Computed values

crystal  system  method  remark  result
hydrogenated a-SiC containing 42 atom % H (Si40C44H60 supercell)  reaction Si-C + H2S → Si-SH + H-C of one molecule with one Si-C bond, single 1.9 Å bond chosen for low E_TS, 4 C around the attacked Si and 4 Si around the leaving C, whose other bonds make 86°, 121° and 122° with this one  r2SCAN+rVV10  the glass is a bond-switching model; rough, as the saddle's unstable mode wasn't resolved  ZPE of the transition state minus that of the free gas and the empty glass 0.07 eV
GeSe in non-crystalline form  reaction Ge-Ge + H2S → Ge-SH + H-Ge of one molecule with one Ge-Ge bond, one bond chosen as typical (2.6 Å), attacked Ge coordinated by 3 Se and 1 Ge, leaving Ge by 2 Se and 1 Ge, angles to the bond 94°, 103°  r2SCAN+rVV10  a learned potential made the glass; the attacked bond doesn't fully break  ZPE of the transition state minus that of the free gas and the empty glass 0.00 eV; ZPE(products) − ZPE(free reactant molecule) − ZPE(empty glass) 0.06 eV
amorphous silicon nitride with excess silicon and 13 at.% incorporated H (SiN:H, simulated as Si52N56H16)  reaction Si-N + HCl → Si-Cl + H-N of one molecule with one Si-N bond, one 1.76 Å Si–N linkage selected for low TS energy, attack at the Si center bearing 3 N and 1 Si, leaving N bridging 3 Si at 106° and 117° to the linkage  r2SCAN+rVV10  the glass is a bond-switching model; the highest of 2 saddles; the attacked bond doesn't fully break  ZPE of the transition state minus that of the free gas and the empty glass 0.00 eV
amorphous Zr2Al2O7  reaction Al-O + H2 → Al-H + H-O of one molecule with one Al-O bond, at one 1.73 Å bond picked as typical, with the attacked Al bonded to 4 O, and the leaving O to 2 Al and 1 Zr at angles of 117° and 130° to the bond  r2SCAN+rVV10  a learned potential made the glass; other bonds change too; rough, as the saddle's unstable mode wasn't resolved; the attacked bond doesn't fully break  ZPE of the transition state minus that of the free gas and the empty glass 0.19 eV
As2Se3 in non-crystalline form  reaction Se-Se + HCl → Se-Cl + H-Se of one molecule with one Se-Se bond, at a representative 2.35 Å bond whose attacked Se binds 1 Se and 1 As and whose leaving Se binds 1 Se and 1 As at 103° to the bond  r2SCAN+rVV10  a learned potential made the glass; other bonds change too; rough, as the saddle's unstable mode wasn't resolved  ZPE of the transition state minus that of the free gas and the empty glass 0.03 eV
Si(100)-(2×1), with one Cl on each dimer atom  etch step (*Ge)2(*GeCl)SiCl + Cl(g) → (*Ge)(*GeCl)SiCl2 + *Ge• (Cl• breaking the Si-Ge back bond, from the Si side; Ge in place of three of the site's Si neighbours), 1.18 nm² cell  r2SCAN+rVV10  its electronic state is in doubt; the saddle covers only part of the step; the saddle may be that of another motion; without the halogen atom's spin-orbit coupling  difference in zero-point vibrational energy between the transition state and the separated reactants 0.01 eV
β-Si3N4(0001) surface with 6.0 NH2/nm² and 6.0 NH/nm²  reaction N-WF3(NH2)2* + NH3 → N-WF2(NH2)3* + HF (co-reactant's ligand exchange; following N-H* + WF6 → N-WF5* + HF and then N-WF5* + NH3 → N-WF4(NH2)* + HF and then N-WF4(NH2)* + NH3 → N-WF3(NH2)2* + HF; the grafted W is bonded to one N of the surface; one surface proton has also moved), simulation cell of area 1.50 nm²  r2SCAN+rVV10  -  vibrational zero-point contribution to the saddle-point energy relative to the reactants at infinite separation 0.02 eV; ZPE correction to the reaction energy from separated reactants to separated products -0.06 eV
Ge(100)-(2×1) passivated with one H per dimer atom (two per dimer)  etch step Br(g) → Br (on its neighbour Ge), with none of the surface's bonds parted (the first reaction of Br• near the Ge-Ge back bond of (*Ge)GeBr3; once the site has reacted with 2 HBr), cell area 1.28 nm²  r2SCAN+rVV10  its electronic state is in doubt; the etchant has already bound at the start; the saddle may be that of another motion; without the halogen atom's spin-orbit coupling  difference in zero-point vibrational energy between the transition state and the separated reactants 0.01 eV
HfAl2O5 in non-crystalline form  reaction Al-O + H2 → Al-H + H-O of one molecule with one Al-O bond, for cleavage of one 1.66 Å bond selected for a low transition-state energy, where the attacked Al has 4 O neighbors and the departing O has 2 Al neighbors, with an Al–O–Al angle of 139°  r2SCAN+rVV10  a learned potential made the glass; other bonds change too; the attacked bond doesn't fully break  ZPE of the transition state minus that of the free gas and the empty glass 0.24 eV; ZPE(products) − ZPE(free reactant molecule) − ZPE(empty glass) 0.25 eV
amorphous Zn2SiO4  reaction Si-O + NH3 → Si-NH2 + H-O of one molecule with one Si-O bond, at one 1.63 Å bond picked as typical, with the attacked Si bonded to 4 O, and the leaving O to 1 Si and 2 Zn at angles of 124° and 129° to the bond  r2SCAN+rVV10  a learned potential made the glass; other bonds change too; the attacked bond doesn't fully break; counted from a lower form of the glass  ZPE of the transition state minus that of the free gas and the empty glass 0.06 eV; ZPE(products) − ZPE(free reactant molecule) − ZPE(empty glass) 0.14 eV
amorphous SiOCN with 11 at.% H (Si40O40N18C10H14 model)  reaction Si-O + HBr → Si-Br + H-O of one molecule with one Si-O bond, for cleavage of one 1.63 Å bond selected for a low transition-state energy, where the attacked Si has 4 O neighbors and the departing O has 2 Si neighbors, with an Si–O–Si angle of 144°  r2SCAN+rVV10  the glass is a bond-switching model; rough, as the saddle's unstable mode wasn't resolved  ZPE of the transition state minus that of the free gas and the empty glass 0.10 eV
La2Si2O7 in non-crystalline form  reaction La-O + H2 → La-H + H-O of one molecule with one La-O bond, one site selected for a low-lying transition state and product, d(La–O) = 2.36 Å, ∠La–O–La = 109° and 110° involving this bond, attacked La with 7 O neighbors, leaving O with 3 La  r2SCAN+rVV10  a learned potential made the glass; the attacked bond doesn't fully break  ZPE of the transition state minus that of the free gas and the empty glass 0.08 eV
hydroxylated monoclinic HfO2(-111), with 2.3 terminal OH and 2.3 bridging OH per nm²  reaction O-H* + Mn(EtCp)2 → O-Mn(EtCp)* + EtCpH (first ligand exchange), 1.31 nm² cell  r2SCAN+rVV10  crowded by its periodic images; the gas's spin state is unsure  change in the transition-state energy on including ZPE, versus separated reactants -0.13 eV